HSE run on V2TiHfO8, (100) slab, about 10 Å thick (on the ordered crystal's own axes), with Se for the outermost O finished: calculated electronic band gap = 0.00 eV
r²SCAN run on Fe2CoNi3 (space group Cmmm), (100) surface, 3.5 Å film finished: calculated electronic band gap = 0.00 eV